Computed values

With r2SCAN, we obtain for Sn₂GeSi [P6̄m2, hexagonal] (remark: doubtful: the gap is so narrow that the bands may be crossed or inverted) a calculated E_gap of 0.08 eV.
With SevenNet-l3i5 (machine-learned potential), we obtain for Ca2TiO4 [P4122] a C44 of 60.32 GPa, a Voigt-Reuss-Hill Poisson ratio ν_VRH of 0.341, a longitudinal wave speed cL in a polycrystal of 7.037 km s⁻¹, a transverse acoustic velocity vT in polycrystalline form of 3.457 km s⁻¹ and a Debye temperature from elastic constants of 480.9 K.
Calculations on MgV₂O₄ [I4₁/amd, tetragonal] (pressure: 10 GPa) with SCAN yield a calculated E_gap of 0.00 eV.
Calculations on KGaGeO4 [C2] with r2SCAN yield a volumetric mass density of 3.578 g/cm^3, a nearest-neighbor distance averaged over all atoms of 1.891 Å, a length of lattice vector a of 7.770 Å, a unit-cell edge length b of 22.59 Å, a lattice parameter c of 5.497 Å and a lattice angle β of the conventional cell of 134.9 deg.
With MACE-MPA-0 (machine-learned potential), we obtain for Rb₅AgO₂Se [P4/mmm, tetragonal] (remark: without LO-TO splitting) a maximum zone-center phonon frequency (no LO-TO splitting) of 524 cm-1.
With PBEsol, we obtain for BiSbO4 [I41/amd] (on the lattice of BiVO4) a calculated direct band gap of 2.096 eV.
With HSE06, we obtain for CuMoFe₂Pt₄ [P4/mmm, tetragonal] (+1.5% isotropic strain within the (001) plane) a mean density of states in a window of roughly ±0.2 eV centred on EF of 0.407 states/eV per atom, a spin polarisation in the vicinity of the Fermi level of -21.07 %, a largest atomic spin magnetic moment of 3.555 μB, a ΔE vs. the undeformed cell of 7.277 meV atom⁻¹ and an avg. in-plane stress (+ = tension) of 4.903 GPa.
With LDA, we obtain for Ag₇Sn [Fmmm, orthorhombic] a mean density of states in a window of roughly ±0.2 eV centred on EF of 0.261 states/eV per atom.
With vdW-DF-C09, we obtain for SrCu₂GeSb₂ [P3̄m1, trigonal] (+2% isotropic strain within the (0001) plane) a mean density of states in a window of roughly ±0.2 eV centred on EF of 0.138 states/eV per atom.
With r²SCAN+rVV10, we obtain for MoPt2Se5Te [Cm] a smallest first-neighbour distance of molybdenum of 2.385 Å and a longest Mo bond length in the first coordination shell of 3.063 Å.
With PET-MAD-S 1.6 (machine-learned potential), we obtain for Al₁₃P₂ [R3̄m, rhombohedral] a bulk modulus K of 54 GPa.
Calculations on In₄PSb₃ [I4̄2m, tetragonal] with AM05 yield a formation energy of -0.12 eV/atom.
With MEAM (force field), we obtain for Cr₅Mn [Cmmm, orthorhombic] (remark: without LO-TO splitting) a maximum zone-center phonon frequency (no LO-TO splitting) of 266 cm-1.
Calculations on Ba₂P₂O₇ [C2/m, monoclinic] with PBEsol yield an electron effective mass of 0.50 m_e.
Calculations on BaCaMg₄As₄ [Cmmm, orthorhombic] with PBEsol yield a calculated E_gap of 0.25 eV.
With EAM (force field), we obtain for PdPt₄ [C2/m, monoclinic] a volume of 14.9 Å³ per atom.
Calculations on ScCoZn [Imma, orthorhombic] with AM05 yield a mean density of states in a window of roughly ±0.2 eV centred on EF of 0.708 states/eV per atom.
With r2SCAN, we obtain for Ni₉AlSn₂ [P4/mmm, tetragonal] (in the unit cell of Pt₉AlSn₂) a total magnetic moment per atom of 0.34 μ_B/atom.
Calculations on LiCl [Pm-3m] with HSE06@PBE yield a calculated direct band gap of 6.344 eV. Experiment gives LiCl (rock-salt, Fm-3m) a band gap of 9.5 eV (approximate).
Calculations on BaSe₂Mo₂O₁₁ [Cmc2₁, orthorhombic] (+0.75% isotropic strain within the (010) plane) with optB88-vdW yield a calculated E_gap of 2.24 eV.
With LAK, we obtain for Sc4YN5 [I4/m] (remark: doubtful: it includes the strain energy of another functional's geometry) a formation energy of -2.02 eV/atom.
Calculations on Re₃P [I4̄, tetragonal] with r2SCAN yield a mean density of states in a window of roughly ±0.4 eV centred on EF of 0.600 states/eV per atom, a C11 of 193.6 GPa, a C12 of 520.1 GPa, a C13 of 240.2 GPa, a C33 of 132.7 GPa and a C44 of 76.49 GPa.
With PBEsol, we obtain for Heusler AuAgZn₂ a C44 of 63.55 GPa and a Voigt-Reuss-Hill Poisson ratio ν_VRH of 0.405.
With HSE12s+SOC, we obtain for Hf₂AuNiCu₂In₂ [P4̄m2, tetragonal] a calculated E_gap of 0.00 eV.